RbCeBr5 (C2/c) was studied in r²SCAN+rVV10, where its electron mass (along c) equals 46 m_e. Within r²SCAN+U, AgFe(SeO4)2 (C2/m) is found to have an electron mass (along a) of 4.6 m_e and an electron mass (along b) of 10 m_e. BiCrO3 (R3m) was studied in r²SCAN+U, where its electron mass (in the ab plane) equals 0.38 m_e and its electron mass (along c) equals 0.44 m_e. CsLuSe2 (P63/mmc) was studied in r²SCAN+rVV10, where its electron mass (in the ab plane) equals 0.42 m_e and its electron mass (along c) equals 0.52 m_e. Within r²SCAN+rVV10, Tl2(SH)Cl (P21/m) is found to have an electron mass (along b) of 0.31 m_e, an electron mass (at 22° from [101]) of 0.32 m_e and an electron mass (at 5° from [10−1]) of 0.40 m_e. Within r²SCAN+rVV10, TeSe3O (P1) is found to have an electron mass (at 11° from the normal to the ac plane) of 0.88 m_e, an electron mass (at 8° from a) of 3.0 m_e and an electron mass (at 3° from the normal to the ab plane) of 6.5 m_e. BaAlF5 (P21/c) was studied in r²SCAN, where its electron mass (at 22° from the normal to the bc plane) equals 0.50 m_e, its electron mass (at 2° from [10−1]) equals 0.55 m_e and its electron mass (along b) equals 0.59 m_e. Y2ScN3 (P-3m1) was studied in r²SCAN, where its electron mass (in the ab plane) equals 0.24 m_e and its electron mass (along c) equals 0.23 m_e.